{"formula": "W2Se3Te", "sg": "P21/m", "xc": "PBE+D3(BJ)", "reciprocal of the direction-averaged inverse hole effective mass [m₀]": 0.975, "energy relative to the Pmn21 ordering [meV/atom]": 0.813}